First-principles data

compound; symmetry; system; functional; remark; result
monoclinic Cu2ZnSiTe2Se2(110); C2; terminated by half a plane of Zn over Se, from the bulk band edges; HSE06; -; conduction band minimum below the vacuum level 4.31 eV
tetragonal Ba2ScO3F; I4mm; S_F; HSE06; -; "(+1/-1) defect level above the top of the valence band 1.35 eV; (+1/-1) defect level below the bottom of the conduction band 3.68 eV"
zinc-blende ZnS; F-43m; vacancy of S next to a vacancy of Zn; HSE06; the host may rearrange around v_S–v_Zn(+2); binding energy (positive = bound) for (V_S-V_Zn)^+2 from V_S^+2 + V_Zn^0 1.14 eV
wurtzite GaN; P63mc; Y on Ga's site, in the growth that favours it most; r2SCAN with HSE06 band edges; -; energy of formation for net charge 0 with the electron chemical potential at the VBM 1.69 eV
Pb2ZrTiO6; R3m; Al on Zr's site, in the growth that favours it most; r2SCAN with HSE06 band edges; further charges may be stable; midgap formation energy -0.07 eV
CaCuAs; P63/mmc; Li on Ca's site; r2SCAN with HSE06 band edges; Its formation energy is below zero at every Fermi level, so either the crystal takes up this defect in bulk, or a competing phase that would limit it isn't listed; "(0/-1) defect level above the top of the valence band 0.01 eV; (0/-1) defect level below the bottom of the conduction band 0.51 eV"
scheelite-type yttrium vanadate; -; Mo_V; r2SCAN with HSE06 band edges; -; "number of unpaired electrons in the +1 charge state 0.00; number of unpaired electrons in the 0 charge state 1"
FeSi-type ruthenium monosilicide; -; neutral V_Ru, Ru-rich; r2SCAN; -; energy of formation 1.63 eV
γ-tantalum oxide nitride; -; N_i; HSE06; further charges may be stable; "(+3/+1) defect level above the top of the valence band 1.55 eV; (+3/+1) defect level below the bottom of the conduction band 1.83 eV; (+1/-1) defect level above the top of the valence band 1.89 eV; (+1/-1) defect level below the bottom of the conduction band 1.49 eV"
delafossite AgScO2; R-3m; Zr_Sc, in equilibrium with the host's decomposition products; r2SCAN with HSE06 band edges; further charges may be stable; "energy of formation for net charge +1 with the electron chemical potential at the VBM -0.74 eV; energy of formation for net charge -1 with the electron chemical potential at the VBM 5.63 eV"
monoclinic PdSiS3(100); C2/m; terminated by S over S and Pd; r2SCAN+rVV10; -; surface energy σ 0.17 J m-2
tetragonal BaMnSbF(100); P4/nmm; terminated by BaMnSbF over BaMnSbF, from the bulk band edges; r2SCAN+rVV10; -; ionisation energy 3.57 eV
Nb2CS MAX phase; P63/mmc; dilute Si solute; r2SCAN; it replaces S; "E_sol at the solubility limit 0.94 eV; solute relaxation volume 0.7 Å³ per solute atom"
monoclinic YBiO4; P2/c; Y_Bi; r2SCAN with HSE06 band edges; further charges may be stable; "(0/-2) defect level above the top of the valence band 1.23 eV; (0/-2) defect level below the bottom of the conduction band 0.93 eV"
(LuxIn1−x)2Si2O7 (x = 0.75); C2/m; chemically disordered alloy; r2SCAN; -; "average first-neighbour Lu–O interatomic distance 2.22 Å; average first-neighbour In–O interatomic distance 2.19 Å"
rhombohedral cobalt zirconium hexafluoride(01-12); R-3m; terminated by half a plane of F over CoZrF4; r2SCAN+U; -; Δz of surface F (positive away from the slab center) 0.01 Å